Simulation summary

Within DFT-r2SCAN, the arsenopyrite-type RuSbTe(001) surface in P21/c, No. 14 (9.1 Å thick) is found to have a work function of 4.68 eV.